Formula & Space group & Case & Functional & Remark & Energy of substitution [eV] \\
\hline
Ir3Si & I4/mcm & Li at the Si position, 1/8 substitution & SevenNet-0 (machine-learned potential) & - & 0.80 \\
CaSi4Sr & P-3m1 & Cd at the Ca position, 1/4 substitution & r2SCAN-L & doubtful & 2.34 \\